## HfN5NbZr3 in R3m, neutral vacancy on the zirconium sublattice (site 3 of 3), relative to the pure elements, supercell of 30 atoms
MACE-MPA-0 (machine-learned potential) results
defect formation enthalpy ΔHf: 2.66 eV

## Ag3Pd2Pt in P-3m1
PET-OMat-S (machine-learned potential) results
bulk modulus B0: 132 GPa

## AlIrLa in Pnma, neutral aluminum antisite on the lanthanum site, 24 atoms per supercell
rev-vdW-DF2 results
density of states within about 0.4 eV of the Fermi energy: 0.568 states/eV per atom

## HfNi3Zn2 in P-3m1, indium at the zinc position (next to 3 Hf, 8 Ni and 3 Zn), 1 in every 12 substituted
r2SCAN+rVV10 results
remark: doubtful
substitutional energy: 0.27 eV

## LaPd2Sb2Zr, (11-20) thin film, roughly 9 angstroms thick, using the ordered phase's crystallographic axes
PBEsol results
density of states within about 0.2 eV of the Fermi energy: 0.741 states/eV per atom

## CoTa2 in I4/mcm
HSE06 results
density of states within about 0.4 eV of the Fermi energy: 0.651 states/eV per atom

## HfN4Ti2V in P4mm, selenium at the nitrogen position (next to 1 Hf and 5 Ti), 1 in every 16 substituted
r2SCAN results
density of states within about 0.4 eV of the Fermi energy: 0.416 states/eV per atom
spin polarization near the Fermi level: 22.32 %
net magnetic moment of the simulation cell (spin only): 8.041 μ_B
maximum local spin moment: 1.679 μ_B

## AgSbSn2 in R-3m, bismuth at the tin position, 1 in every 14 substituted
PET-OMAD-S (machine-learned potential) results
substitutional energy: 0.07 eV

## Ag3CsSe2 in C2/m
HSE06 results
formation enthalpy: -0.54 eV/atom

## ordered In0.5Ga0.5As0.5Sb0.5 in Pmm2, neutral vacancy on the arsenic sublattice (site 1 of 3), relative to the pure elements, supercell of 24 atoms
r2SCAN+D4 results
defect formation enthalpy ΔHf: 2.56 eV

## Au6Cu3Ga2 in P-1
MACE-MPA-0 (machine-learned potential) results
bulk modulus B0: 113 GPa

## Sr3Ir2Ga4 in C2/m, (010) surface, 8.9 Å film
HSE06 results
density of states within about 0.2 eV of the Fermi energy: 0.450 states/eV per atom

## ordered In0.5Ga1.5NSb(11-20) surface in R3m, 5.7 Å thick layer
HSE06 results
remark: doubtful: it includes the strain energy of another functional's geometry
surface energy per unit area: 0.20 J/m2

## BaNPt in P42/mmc, lead at the platinum position, 1 in every 8 substituted
PET-OMAD-S (machine-learned potential) results
substitutional energy: 2.86 eV

## Ti4Pd4Au3 in I4/mmm, (001) surface, 15.7 Å film
PBEsol results
computed band gap: 0.00 eV

## As2BaMgSn in Cc, potassium at the barium position, 1 in every 6 substituted
AM05 results
remark: doubtful: it includes the strain energy of another functional's geometry
substitutional energy: 1.30 eV

## BiCa2F(100) surface in P21/c, 8.8 Å thick layer
HSE06 results
computed smallest direct gap: 1.229 eV

## LaSeSrTe(11-20) surface in R3m, 4.4 Å thick layer
HSE06 results
remark: doubtful: it includes the strain energy of another functional's geometry
surface energy per unit area: 0.66 J/m2

## Ni5PdTe8 in F-43m
MACE-MPA-0 (machine-learned potential) results
formation enthalpy: -0.26 eV/atom

## ordered In0.5Al0.5N in Cm
r2SCAN results
lattice parameter a: 10.74 Å
b: 6.635 Å
c lattice constant: 7.859 Å

## CaAl2Se4 in I422, (100) surface, 7.4 Å film
HSE06 results
electron affinity (EA): 3.01 eV

## Cu4PdY5 in P4/mmm
PBEsol results
bulk modulus B0: 82 GPa

## LaRh2P2 in I4/mmm, (100) surface, 6.2 Å film
optB88-vdW results
density of states within about 0.2 eV of the Fermi energy: 0.816 states/eV per atom

## AgAuBaS2 in C2/m, lead at the gold position, 1 in every 6 substituted
r2SCAN results
substitutional energy: 0.71 eV